First-principles data

formula, space group, functional, result
Sn2AgCa2, C2/m, r2SCAN meta-GGA, second-order elastic constant C46 4.1 GPa
La3Pt4Al4, Immm, r2SCAN meta-GGA, reflection dip wavelength λ_dip 480 nm; R_min at the reflectivity dip 44 %
RhCo2Mo, Ama2, r2SCAN meta-GGA, mean Bader basin volume V_Bader of Mo 13.0 Å³; mean Bader basin volume V_Bader of Co 11.2 Å³; mean Bader basin volume V_Bader of Rh 14.8 Å³
Zn2RhLa8, C2/m, r2SCAN meta-GGA, DOS at the Fermi level 0.88 per eV per atom